Simulation summary

When an O atom (bonded to 1 In and 2 Zn; 3.64 Å from the defect) at an O vacancy holding one H (charge +1; as H on metal; the missing O was bonded to 1 In and 2 Ga; nearest metals Ga at 1.5 Å, Ga at 2.0 Å, In at 2.5 Å, In at 3.2 Å and Ga at 3.6 Å) in amorphous InGaZnO4 (cooled at 3 K/ps) is calculated with LAK on r2SCAN geometries (remark: such values missed their lab check; a learned potential made the glass; includes a lasting rearrangement of the glass; the sign means little, as η is near 1), the C_Q (e²qQ/h) of ¹⁷O is 1.79 MHz.